At the LDA on rescaled PBEsol geometries level, the (110) surface plane of WSi2 (C11b structure, unreconstructed) (remark: not checked against measurements) shows a surface energy γ of 2.61 J/m2.
At the DFT-r2SCAN level, Cd-doped tetragonal (P42/nmc) ZrO2 with Cd on 9.38% of cation sites and compensating vacancies on 4.69% of O sites (cell and ions relaxed to zero stress, single Zr29Cd3O61 SQS cell) (remark: the same calculation in r2SCAN+rVV10 missed its lab check; the tetragonal cell is distorted, and is tetragonal only on average) shows a mean static dielectric constant at fixed strain of 33.5, a lowest principal static dielectric constant at constant strain of 27.0, an intermediate principal value of the clamped static dielectric tensor of 34.9 and a largest eigenvalue of the static dielectric tensor at fixed strain of 38.6.
According to HSE06-D3(BJ)//r2SCAN+rVV10, MoO2Cl2 adsorbed on a full inhibitor layer of (dimethylamino)trimethylsilane (bound by SiMe3(NMe2) + H* → SiC3H9* + C2H7N; 2.7 per nm²) on amorphous MoO3 with 4.1 OH per nm² (a model of molybdenum's native oxide) (1.46 nm² cell) (remark: not checked against measurements; a surface atom is drawn up, over an unknown barrier; one patch of a glass that a learned potential made) has a non-dissociative adsorption energy (negative if bound) of -0.45 eV.
At the DFT-r2SCAN level, the 30-degree Shockley partial in BP in F-43m, no. 216 (Burgers vector 1/6⟨112⟩, line along ⟨110⟩, glide plane (111), core structure: shuffle set, without the glide set's core column, dipole array with cores 15 Å apart) (remark: the same calculation in HSE06 missed its lab check) shows a topmost filled level over both cores, measured from the top of the bulk valence band, at a bulk gap of 1.42 eV of 0.38 eV and a LUMO energy above the bulk valence-band edge, both cores considered, with a bulk bandgap of 1.42 eV of 0.59 eV.
According to ωB97M-V//ωB97X-D3(BJ), the gas-phase dissociation P(iPr)Cl2⁺ → PCl2 + iPr⁺ (remark: not checked against measurements) has a D(0 K) of 1.27 eV.
At the rev-vdW-DF2 level, the step *Mo(acac)3 → *Mo(CH3C(O)CC(CH3)O)(acac)2 + *H on the (110) facet of molybdenum (acac: acetylacetonate) (remark: this method missed its lab check) shows an activation barrier relative to the adsorbed reactant of 0.64 eV and an apparent activation energy relative to the gas-phase reactant of -6.19 eV.
At the harmonic transition-state theory on RPBE//rev-vdW-DF2 level, the surface reaction SiH2N(C(CH3)(NCH3))(CH3)(ads) → Me-amd(ads) + SiH2(ads) on Ru(10-11) (Me-amd: N,N'-dimethylacetamidinate) shows a log10 of the forward rate constant in s⁻¹ at 200 °C of 7.9, a log10 of the forward rate constant in s⁻¹ at 300 °C of 8.9, a log10 of the forward rate constant in s⁻¹ at 400 °C of 9.5 and a log10 of the reverse rate constant in s⁻¹ at 300 °C, per site at unit coverages of 2.8.
At the r2SCAN+rVV10 level, bulk tetragonal (P42/nmc) ZrO2 (clamped to the polar phase's lattice in its (100) plane, pseudocubic indices, fourfold axis in the plane along the polar phase's long axis) (remark: not checked against measurements) shows an edge a of its 12-atom cell of 5.269 Å, an edge b of its 12-atom cell of 5.059 Å and an edge c of its 12-atom cell of 5.077 Å.